Compound & Space group & Case & Method & D(E) averaged from about 0.2 eV below to about 0.2 eV above E$_F$ [states/eV per atom] & Spin polarisation near the Fermi level [%] & Maximum local spin moment [μ_B] & Applied uniaxial stress (σ > 0 for tension) [GPa] \\
\hline
Co4 Ni1 Rh3 & P4mm & uniaxial [110] strain of -2.25%, laterally clamped & DFT-PBEsol & 1.431 & -19.44 & 1.637 & -9.042 \\